Compound	Method	Remark	log10 of the rate constant of the forward reaction in s⁻¹ at 200 °C	log10 of the rate constant of the forward reaction in s⁻¹ at 300 °C	log10 of the rate constant of the forward reaction in s⁻¹ at 400 °C	log10(k_rev/s⁻¹) at 300 °C, per site at unit coverages
reaction Mo((CH3)3CN)2(CH3NCH2)(N(CH3)2)* → Mo((CH3)3CN)2(N(CH3)2)* + CH3NCH2* on Mo(111)	harmonic transition-state theory on RPBE//rev-vdW-DF2	the barrier may be too low, as DFT didn't follow the whole path	11.9	12.0	12.1	-7.5